First-principles data

We ran PBEsol+U on monoclinic LuGaAl₂O₆ (lutetium gallium aluminum oxide) [Cm] and found that its direction-averaged hole mass m_h (harmonic mean) is 2.286 mₑ.